Computed values

[r2SCAN+rVV10] PAsO4 (No. 62), -2.4% biaxial strain in the (001) plane (remark: without LO-TO splitting): highest Γ-point phonon frequency = 1252 1/cm
[DFT-PBEsol] LaLuAl2O6 (lanthanum lutetium aluminum oxide) (No. 121), +1.2% uniaxial strain along [001]: reciprocal of the direction-averaged inverse hole effective mass = 0.992 m₀
[PET-OMat-S (machine-learned potential)] HgSiNP (No. 156), +1.5% uniaxial strain along [11-20]: volume per atom = 17.8 Å³/atom
[DFT-PBE] ordered Ca0.5Sr0.5TiO3 (No. 123), at 3 GPa (remark: doubtful): reciprocal of the direction-averaged inverse hole effective mass = 1.160 m₀